r2SCAN+U run on KMnInF6 (P-31c) finished: magnetic moment at the Mn site = 4.28 Bohr magnetons